Q: What does DD-RSH-CAM give for a carbon-for-tellurium substitution in rhombohedral Bi$_2$Te$_3$ in No. 166 (6c site, 3 Bi and 2 Te neighbors at an average distance of 3.36 Å) (remark: may be too deep; this method missed its lab check on levels)?
A: The no-phonon line energy for electron trapping by the defect in charge state -1 is 0.41 eV, the Franck-Condon shift d$_{FC}$ for capture of an electron by a center of charge -1 is 0.34 eV, the mean energy of the phonons coupled to electron capture by a center of charge -1 is 13 meV, the lower bound on the electron–phonon coupling strength (Huang–Rhys S) for electron capture at defect charge -1 is 26.3 and the classical ΔE$_b$ for nonradiative electron capture at charge -1 is 0.00 eV.

Q: What does B3LYP-D4/C-PCM give for the second transition state in the aqueous cleavage of the Ge-O bond of Ge(OH)2F-OSiH3 (a cluster model of SiGe's oxide) by HF (3 further explicit waters, etchant at 1 mol/L, associative path; at this point: Ge-O forms and H transfer)?
A: The length of the Ge–O bond to the leaving group is 1.780 Å, the absolute value of the imaginary frequency is 85 cm-1, the d(Ge–O) of the forming bond is 3.001 Å and the ∠(forming bond, bond to LG) is 176 °.

Q: What does PBE0-D3(BJ) on r²SCAN+rVV10 geometries give for the reaction Si-Si + H2O → Si-OH + H-Si of one molecule with one Si-Si bond in Si-rich hydrogenated amorphous silicon nitride (a-SiN:H, 13 at.% H, Si$_{52}$N$_{56}$H$_{16}$ supercell) (lowest among the bonds of this kind examined) (remark: barely checked against measurements; the glass is a bond-switching model; probably about 0.2 eV too low, to judge by coupled cluster on molecules)?
A: The reaction barrier measured from the free molecule and the empty glass is 0.13 eV.

Task: estimate the optB86b-vdW on r²SCAN geometries result for vacancy-mediated nickel diffusion in HfN in No. 225 (substituting for N, as a complex with a vacant N site) (remark: the same calculation in r2SCAN missed its lab check).
Answer: E$_a$ for diffusion at constant c$_v$ 3.03 eV

Task: estimate the r²SCAN-D4//ωB97X-D3(BJ) result for the vapor-phase conversion of WF$_6$ and TiCl$_4$ into WClF$_5$ and TiCl$_3$F by exchange of ligands (remark: not checked against measurements).
Answer: ΔH of reaction at 298 K 12.8 kJ mol⁻¹

Q: What does r²SCAN-D4//ωB97X-D3(BJ) give for the gas-phase dissociative electron attachment e⁻ + AlHEt → AlH⁻ + C2H5 (remark: not checked against measurements)?
A: The E$_{th}$ (thermochemical, 0 K) is 1.40 eV.

Task: estimate the rev-vdW-DF2//r²SCAN+rVV10 result for the etch step COF2(g) → COF (on 1 O and 1 Zn) + F (on 2 Zn) (COF2 breaking its C-F bond) on bare wz-ZnO(10$\bar{1}$0) slab (1.34 nm² surface cell) (remark: not checked against measurements; the path starts from an adduct).
Answer: initial-state adsorption energy E$_{ad}$ (negative for binding) -1.20 eV

Task: estimate the optB88-vdW//rev-vdW-DF2 result for detachment of the C(CHCH$_3$)CHCHCHCH ring from Ni(cyclo[C(CHCH$_3$)CHCHCHCH])* on Ni(111), with both the ring and Ni remaining adsorbed (remark: the same calculation in rev-vdW-DF2 missed its lab check).
Answer: activation barrier relative to the adsorbed reactant 0.32 eV

Task: estimate the harmonic transition-state theory on RPBE//rev-vdW-DF2 result for formation of cyclo[CCH(O)CHCHCHCH]* and H* from cyclo[CH(O)CHCHCHCHCH]* on the Mo(111) facet.
Answer: log10 of the rate constant of the forward reaction in s⁻¹ at 200 °C 6.0, log10 of the rate constant of the forward reaction in s⁻¹ at 300 °C 7.2, log10 of the rate constant of the forward reaction in s⁻¹ at 400 °C 8.2 and log10 k$_b$ (s⁻¹ per site, unit coverages) at 300 °C 4.5

Q: What does HSE06 on r²SCAN geometries give for SnO2 (P42/mnm) with Ta on 3.12% of the Sn sites (8.6×10²⁰ cm⁻³) (periodic array of neutral dopants, at the undoped r2SCAN lattice, no spin-orbit coupling) (remark: not checked against measurements)?
A: The Fermi level position above the conduction band edge of the undoped host in the rigid-band approximation (RBA) at the same electron count is 1.130 eV and the density of states at E$_F$ with the host bands unperturbed and E$_F$ shifted to give the same electron concentration is 1.4e+21 per eV per cm³.

Q: What does r²SCAN ΔSCF give for a complex of a nitrogen substitutional and a phosphorus substitutional in diamond-cubic Ge (at the measured lattice, charge 0, atom: Ge with 1 N at 1.94 Å and 3 Ge at 2.45 to 2.53 Å, 1.9 Å from the defect) (remark: such values missed their lab check; one k-point can split like atoms by about 0.3 eV)?
A: The Ge 2p XPS chemical shift relative to the defect-free host is 0.44 eV, the Ge 2p BE shift due to initial-state effects, relative to the perfect lattice is 0.30 eV and the final-state contribution to the Ge 2p core-level shift relative to the perfect crystal is 0.14 eV.

Q: What does hybrid DFT (HSE06) give for a vacant zirconium site in ordered Hf$_{0.5}$Zr$_{0.5}$O$_2$ in No. 7 (polar orthorhombic phase, Hf and Zr in alternate (001) planes, charge -3, spin 1/2, about C1 symmetry, nucleus: Zr with 7 O at 2.03 to 2.28 Å, 3.2 Å from the atom with the most spin) (remark: this charge is never the stable one)?
A: The ⁹¹Zr quadrupole coupling constant C$_Q$ is -19.9 MHz, the η$_Q$ is 0.65, the atomic spin population (Voronoi partitioning) is -0.003 electrons and the d-orbital spin population in the atom's PAW sphere is -0.002 electrons.